r²SCAN on HSE06 geometries predicts that the Mg_Ge defect in alpha-quartz germanium(IV) oxide (charge +2, spin 2, about C1 symmetry, nucleus: O with 1 Ge at 1.80 Å, with the most spin) (remark: a lower, rearranged state exists; the ground state is unsure) has a quadrupole coupling eQVzz/h of ¹⁷O of -13.8 MHz and a net spin on the atom (in its Voronoi cell) of 1.075 electrons.
r²SCAN on HSE06 geometries gives the Pd_Ti defect in rutile (titanium(IV) oxide) (charge +1, spin 1/2, about C1 symmetry, nucleus: O with 3 Ti at 1.92 to 2.05 Å, 2.76 Å from the atom with the most spin, mean of 2 alike) (remark: a lower, rearranged state exists) a quadrupole coupling eQVzz/h of ¹⁷O of 1.19 MHz and a net spin on the atom (in its Voronoi cell) of 0.027 electrons.
r²SCAN on HSE06 geometries gives the Hf_Y defect in C-type yttrium sesquioxide (charge 0, spin 1/2, on the Y site with 6 O at a mean 2.28 Å, about C1 symmetry, nucleus: O with 4 Y at 2.21 to 2.29 Å, 4.47 Å from the atom with the most spin) (remark: the sign means little, as η is near 1) a quadrupole coupling eQVzz/h of ¹⁷O of -0.96 MHz.
r²SCAN on HSE06 geometries gives Re on Al's site in alpha-Al2O3 (space group R-3c) (charge +2, spin 1, about C1 symmetry, nucleus: O with 1 Re at 1.90 Å and 3 Al at 1.90 to 2.11 Å, 1.9 Å from the atom with the most spin) (remark: the sign means little, as η is near 1) a quadrupole coupling eQVzz/h of ¹⁷O of 2.86 MHz.
PBEsol on HSE06 geometries predicts that the Ti_Hf-Al_Hf complex in hafnium zirconate (space group Pc) (polar orthorhombic phase, Hf and Zr in alternate (001) planes, charge -2, spin 1/2, about C1 symmetry, nucleus: O with 2 Zr at 2.09 to 2.22 Å, 1 Al at 2.10 Å and 1 Ti at 2.12 Å, 2.12 Å from the atom with the most spin) (remark: the sign means little, as η is near 1) has a quadrupole coupling eQVzz/h of ¹⁷O of 0.88 MHz.
r²SCAN on HSE06 geometries predicts that Hf on Si's site next to P on Si's site in α-quartz SiO2 (space group P3221) (charge 0, spin 1/2, about C1 symmetry, nucleus: O with 1 P at 1.60 Å and 1 Si at 1.64 Å, 1.6 Å from the atom with the most spin) (remark: this charge is never the stable one) has a quadrupole coupling eQVzz/h of ¹⁷O of -7.25 MHz and a net spin on the atom (in its Voronoi cell) of 0.035 electrons.
HSE06 predicts that the S_O-Na_Zn complex in wurtzite zinc monoxide (space group P6_3mc) (charge 0, spin 1/2, about C3v symmetry, nucleus: O with 4 Zn at 1.96 to 1.98 Å, 3.21 Å from the atom with the most spin, mean of 3 alike) (remark: this charge is never the stable one; the sign means little, as η is near 1) has a quadrupole coupling eQVzz/h of ¹⁷O of -0.53 MHz and a field-gradient asymmetry η of 0.98.
r²SCAN on HSE06 geometries predicts that the S_O-Be_Ga complex in monoclinic gallium sesquioxide (charge 0, spin 1/2, on the Ga site with 4 O at a mean 1.84 Å and the O site with 3 Ga at a mean 1.91 Å, about Cs symmetry, nucleus: O with 1 Be at 1.61 Å and 2 Ga at 1.84 to 1.93 Å, 2.81 Å from the atom with the most spin, mean of 2 alike) (remark: this charge is never the stable one) has a quadrupole coupling eQVzz/h of ¹⁷O of 4.96 MHz and a net spin on the atom (in its Voronoi cell) of 0.060 electrons.
r²SCAN on HSE06 geometries predicts that the Cu_i-Ba_Hf complex in monoclinic hafnium(IV) oxide (charge +1, spin 1, about C1 symmetry, nucleus: O with 1 Cu at 1.93 Å and 3 Hf at 2.12 to 2.19 Å, 1.93 Å from the atom with the most spin) has a quadrupole coupling eQVzz/h of ¹⁷O of -3.36 MHz and a net spin on the atom (in its Voronoi cell) of 0.112 electrons.
r²SCAN on HSE06 geometries gives the Pt_Zr defect in m-zirconium(IV) oxide (charge -3, spin 1/2, about C1 symmetry, nucleus: O with 1 Pt at 2.03 Å and 3 Zr at 2.07 to 2.23 Å, 2.03 Å from the atom with the most spin) (remark: this charge is never the stable one) a quadrupole coupling eQVzz/h of ¹⁷O of -3.04 MHz and a net spin on the atom (in its Voronoi cell) of 0.018 electrons.
PBEsol on HSE06 geometries gives interstitial H in ZrSiO4 (space group I41/amd) (charge 0, spin 1/2, about C1 symmetry, nucleus: O with 1 Si at 1.61 Å and 2 Zr at 2.19 Å, 2.19 Å from the atom with the most spin) (remark: this charge is never the stable one; the sign means little, as η is near 1) a quadrupole coupling eQVzz/h of ¹⁷O of -2.39 MHz.
HSE06 predicts that the La_Hf defect in hafnon (hafnium(IV) silicate) (charge +1, spin 1, about C1 symmetry, nucleus: O with 1 Si at 1.66 Å and 2 Hf at 2.19 to 2.29 Å, 2.25 Å from the atom with the most spin) (remark: the defect's images may have set the spin's place; the sign means little, as η is near 1) has a quadrupole coupling eQVzz/h of ¹⁷O of 4.19 MHz and a field-gradient asymmetry η of 0.91.